Computed values

gaseous SnCl4(NMe3)⁻, doublet, anion of: tetrachloro(trimethylamine)tin / ωB97X-D3(BJ) / shortest Sn-Cl distance (center to ligand) 2.405 Å / longest Sn-Cl distance (center to ligand) 2.533 Å / Sn-N distance 2.683 Å / smallest Cl-Sn-Cl angle 96 degrees / largest Cl-Sn-Cl angle 150 degrees / smallest Cl-Sn-N angle 82 degrees
gaseous SnCl4(SMe2)⁺, doublet, in loosely held pieces, cation of: tetrachloro(dimethyl sulfide)tin / ωB97X-D3(BJ) / shortest Sn-Cl distance 2.251 Å / Sn-S distance 4.073 Å